HfSc2SrO6 (space group Imm2), at 16 GPa by optB88-vdW -> direction-averaged hole mass m_h (harmonic mean) 1.101 m0
Y2O3 (space group R-3c) by DFT (PBE) (remark: doubtful) -> direction-averaged hole mass m_h (harmonic mean) 2.401 m0
Ti2PbSrO6 (space group I-42m), -1% biaxial strain in the (001) plane by DFT (PBEsol) -> direction-averaged hole mass m_h (harmonic mean) 0.952 m0, strain energy 2.563 meV/atom, mean biaxial stress (tension positive) -3.184 GPa
ScGaO3 (space group R3m) by DFT (PBEsol) -> direction-averaged hole mass m_h (harmonic mean) 0.647 m0
HfMg4SiO8 (space group C2/m), at 12 GPa by DFT (PBE) (remark: doubtful) -> direction-averaged hole mass m_h (harmonic mean) 3.423 m0
ZrHf3O8 (space group P-42m), +0.5% biaxial strain in the (001) plane by DFT (PBEsol) (remark: doubtful) -> direction-averaged hole mass m_h (harmonic mean) 1.574 m0
Al3Ga3In2N8 (space group Cm) by DFT (PBE) (remark: doubtful: the differences between the cells may be largely numerical noise or rounding) -> direction-averaged hole mass m_h (harmonic mean) 0.534 m0
Pb4MgS3Se2 (space group Cm), +1.5% shear strain between [001] and [010] by DFT (PBEsol) -> direction-averaged hole mass m_h (harmonic mean) 0.211 m0
Ti2PbCaO6 (space group Pmm2), at 2.5 GPa by DFT (LDA) (remark: doubtful) -> direction-averaged hole mass m_h (harmonic mean) 1.399 m0
CdMgSSe (space group P3m1), +3.6% uniaxial strain along [11-20] by GLLB-SC -> direction-averaged hole mass m_h (harmonic mean) 0.573 m0
ZnNa2Br4 (space group Pnma), +1.6% biaxial strain in the (001) plane, other dimensions held by DFT (PBEsol) -> direction-averaged hole mass m_h (harmonic mean) 1.121 m0, strain energy 0.863 meV/atom, mean biaxial stress (tension positive) 0.449 GPa
CaPb2I6 (space group P3m1) by DFT (LDA) -> direction-averaged hole mass m_h (harmonic mean) 0.642 m0
GeSi2N4 (space group Pm), -2% uniaxial strain along [001] by GFN1-xTB (tight binding) -> direction-averaged hole mass m_h (harmonic mean) 2.022 m0, strain energy 2.747 meV/atom, axial stress under uniaxial loading (tensile positive) -3.671 GPa
TiSiO4 (space group I41md) by GLLB-SC -> direction-averaged hole mass m_h (harmonic mean) 2.213 m0
YBe2N2Cl (space group P-6m2), +0.8% biaxial strain in the (0001) plane by DFT (PBE) (remark: doubtful) -> direction-averaged hole mass m_h (harmonic mean) 1.321 m0
Au6Cs4S5 (space group P31m), +4.5% biaxial strain in the (0001) plane by DFT (PBEsol) -> direction-averaged hole mass m_h (harmonic mean) 2.292 m0, strain energy 6.907 meV/atom, mean biaxial stress (tension positive) 0.775 GPa
AlInSc2N4 (space group P4/mmm) by DFT (PBE) -> direction-averaged hole mass m_h (harmonic mean) 0.301 m0
NbTaAl2N4O2 (space group P1), +1% biaxial strain in the (001) plane by DFT (PBE) (remark: doubtful) -> direction-averaged hole mass m_h (harmonic mean) 2.342 m0
Li4Ag3InS4 (space group P-43m) by MS2 -> direction-averaged hole mass m_h (harmonic mean) 1.242 m0
H2CdGeO4 (space group Pm) by DFT (PBEsol) -> direction-averaged hole mass m_h (harmonic mean) 1.512 m0, G_H 61.39 GPa, Hill-averaged Young's modulus 160.2 GPa
Sn2ZnMgO6 (space group R3), +1.5% biaxial strain in the (0001) plane, other dimensions held by DFT (PBE) -> direction-averaged hole mass m_h (harmonic mean) 2.112 m0
ScAlN2 (space group P3m1), at 5 GPa by DFT (PBE) (remark: doubtful) -> direction-averaged hole mass m_h (harmonic mean) 8.877 m0
alpha-AlLiO2, +0.75% biaxial strain in the (0001) plane by DFT (PBE) -> direction-averaged hole mass m_h (harmonic mean) 1.781 m0
CuPt-type AlInP2, -3.6% biaxial strain in the (0001) plane, other dimensions held by DFT (PBEsol) -> direction-averaged hole mass m_h (harmonic mean) 0.272 m0, strain energy 36.80 meV/atom, mean biaxial stress (tension positive) -7.690 GPa